Simulation summary

r2SCAN on HSE06 geometries run on monoclinic hafnium oxide [P2₁/c], Y_Hf–La_Hf center, charge -1, spin 1/2, about C1 symmetry, nucleus: Hf with 7 O at 2.01 to 2.33 Å, 2.06 Å from the atom with the most spin (remark: this charge is never the stable one) finished: atomic spin population (Voronoi partitioning) = -0.013 electrons
DD-PBE0 on HSE06 geometries run on 4H-silicon carbide, Mg_Si–B_Si center, 4H polytype, charge -2, spin 1/2, on the quasi-cubic site of Si and the quasi-cubic site of Si, about C1 symmetry, nucleus: Si with 4 C at 1.87 to 1.90 Å, 4.36 Å from the atom with the most spin finished: atomic spin population (Voronoi partitioning) = 0.013 electrons